Calculated properties

2H-AlN, Mg_Al–Mg_Al pair, charge -1, spin 1/2, about Cs symmetry, nucleus: Al with 4 N at 1.85 to 1.90 Å, 2.95 Å from the atom with the most spin by DFT-HSE06 (remark: the isotropic part lacks core polarization) → ²⁷Al Fermi contact coupling A_iso 3.29 MHz, ²⁷Al dipolar hyperfine coupling b (A∥ = a_iso + 2b) 0.38 MHz